Simulation summary

| Crystal | Space group | Case | Theory | Remark | Result |
|---|---|---|---|---|---|
| AlCo | Pm3̄m, cubic | randomly located oxygen interstitial defects (O_i), 2.8 per 100 lattice sites, begun with parallel moments | PBEsol | the interstitials may not be on their most stable site | density 6.25 g/cm³; volume change from the perfect crystal with as many sites (uncertain by 0.5 points or more) 2.8 % |
| Ir | Fm3̄m, cubic | random distribution of Cu on the Ir sublattice, 5.8 per 100 lattice sites | PBEsol | - | density 22.0 g/cm³; volume change from the perfect crystal with as many sites (uncertain by 0.5 points or more) -0.8 % |
| monoclinic (P21/c) ZrO2 with Eu on 12.5% of the cation sites and compensating vacancies on 3.12% of the O sites | - | stress-free, one quasi-random Zr28Eu4O62 cell | r2SCAN+rVV10 | - | density 5.999 g/cm³; effective polar phonon frequency 333 cm-1 |
| Al3Sc | Pm-3m | randomly placed Mo atoms on Sc sites, 5.8 per 100 lattice sites, or 23% of the Sc sites | PBEsol | - | density 3.49 g/cm³; volume change from the perfect crystal with as many sites (uncertain by 0.5 points or more) -3.2 % |
| amorphous W48B12N40 | - | melt-quenched | PBEsol | some light atoms bonded to each other; not fully relaxed; a learned potential made the glass | density 13.5 g/cm³ |
| non-crystalline Ru₅₄Al₃₆O₁₀ | - | melt-quenched | PBEsol | its elements have begun to separate, so it may depend on the cell's size; a learned potential made the glass | density 8.03 g/cm³ |
| cation-codoped polar orthorhombic HfO₂ containing Ca (3.12% of cation sites) and W (3.12% of cation sites) | - | stress-free, one quasi-random Hf30CaWO64 cell | r2SCAN+rVV10 | - | density 10.318 g/cm³; effective polar phonon frequency 306 cm-1 |
| Al | Fm3̄m, cubic | random distribution of Ti on the Al sublattice, 2.9 per 100 lattice sites | PBEsol | - | density 2.83 g/cm³; volume change from the perfect crystal with as many sites (uncertain by 0.5 points or more) -0.3 % |
| P42/nmc tetragonal Hf₀.₅Zr₀.₅O₂ containing 3.12% magnesium and 6.25% tantalum on the metal sites | - | stress-free, one quasi-random Zr15Hf14Ta2MgO64 cell | r2SCAN+rVV10 | the tetragonal cell is distorted, and is tetragonal only on average; the atoms moved further after the cell was relaxed, which leaves some stress | density 8.246 g/cm³; effective polar phonon frequency 207 cm-1 |
| non-crystalline Ru₆₀Al₁₅C₂₅ | - | melt-quenched | PBEsol | some light atoms bonded to each other; not fully relaxed; a learned potential made the glass | density 9.28 g/cm³ |
| non-crystalline Ru₆₅Mo₃₅ | - | melt-quenched | PBEsol | a learned potential made the glass | density 11.5 g/cm³ |
| solid Fe(C8H7F3NOS)2 (C8H7F3NOS has SMILES Cc1nc(C=C([O-])C(F)(F)F)sc1C) | - | molecular crystal, space group C2/c, 4 formula units per primitive cell | rev-vdW-DF2 | - | density 1.776 g/cm³; lattice constant along the unique axis 17.338 Å; lowest optical phonon wavenumber at Γ 15 cm-1 |
| solid Mn(C7H11)(CO)3 (C7H11 has SMILES C=C(C)[CH-]C(=C)C) | - | molecular crystal, space group P21/m, 2 formula units per primitive cell | rev-vdW-DF2 | - | density 1.584 g/cm³; lattice constant along the unique axis 13.193 Å; lowest optical phonon wavenumber at Γ 24 cm-1 |
| ZrO₂ in the monoclinic P21/c phase, anion-doped with S on 1.56% of anion sites | - | stress-free, Zr32O63S cell | r2SCAN+rVV10 | - | density 5.857 g/cm³; effective polar phonon frequency 341 cm-1 |
| non-crystalline Ru₅₄W₃₆N₁₀ | - | melt-quenched | PBEsol | not fully relaxed; a learned potential made the glass | density 14.7 g/cm³ |
| P42/nmc tetragonal HfO₂ containing 6.25% silicon and 6.25% tin on the metal sites | - | stress-free, one quasi-random Hf28Si2Sn2O64 cell | r2SCAN+rVV10 | the tetragonal cell is distorted, and is tetragonal only on average | density 9.905 g/cm³; effective polar phonon frequency 240 cm-1 |
| P42/nmc tetragonal ZrO₂ containing 6.25% magnesium and 6.25% molybdenum on the metal sites | - | stress-free, one quasi-random Zr28Mg2Mo2O64 cell | r2SCAN+rVV10 | the tetragonal cell is distorted, and is tetragonal only on average | density 5.891 g/cm³ |
| polar orthorhombic (Pca21) Hf0.25Zr0.75O2 with Ti on 6.25% of the cation sites | - | stress-free, one quasi-random Zr23Hf7Ti2O64 cell | r2SCAN+rVV10 | - | density 6.935 g/cm³; effective polar phonon frequency 296 cm-1 |